Simulation summary

Crystal & Theory & Result \\
\hline
gas-phase reaction Hf(NH₂)₂Cl₂ + NH₃ → Hf(NH₂)₃Cl + HCl & ωB97X-D3(BJ) & length of the reacting Hf–Cl bond in the first reactant 2.36 angstrom; MBO(Hf–Cl) for the reacting bond in the first reactant 1.07; Hirshfeld atomic charge on hafnium in reactant 1 0.73 e; reacting H-N bond distance in reactant 2 1.01 angstrom; second-reactant Mayer bond order for the H–N bond that undergoes reaction 1.00 \\
gas-phase formation of HfClF₃ and SnCl₃F from HfF₄ and SnCl₄ via ligand exchange & ωB97X-D3(BJ) & new Hf–Cl bond length in the first product 2.34 angstrom; Mayer bond index for the Hf-Cl bond formed in the first product 1.08; net atomic charge of Hf in the first product by Hirshfeld partitioning 0.96 e; d(Sn–F) of the new bond in the second product 1.89 angstrom; Mayer bond order (MBO) of the newly formed Sn–F bond in the second product 0.87; Hirshfeld charge on Sn in the second product 0.65 e \\